{"compound": "pair of bare Mo(110) and, as its reference, amorphous SiO2 with 4.1 OH/nm²", "system": "initial uptake of MoCl5 after the inhibitor 2,2,6,6-tetramethyl-3,5-heptanedione (enol) (100 Pa; a layer with a one-molecule gap in each cell wherever it stays), precursor pressure at the surface 10 Pa", "method": "transition-state theory on rev-vdW-DF2//r2SCAN+rVV10 (no better than guessing on published processes)", "remark": "this method missed its lab check on sticking probabilities; first steps on ideal surfaces, not a film's selectivity; one patch of a glass that a learned potential made; the slab has a lower form; this approach missed its lab check on selectivity; uptake on Mo(110) may be too high; uptake on SiO2 is rough", "orders of magnitude by which uptake on Mo(110) is faster than on SiO2 at 250 °C": 2.0, "orders of magnitude by which uptake on Mo(110) is faster than on SiO2 at 400 °C": 2.5, "orders of magnitude by which uptake on Mo(110) is faster than on SiO2 at 550 °C": 2.8}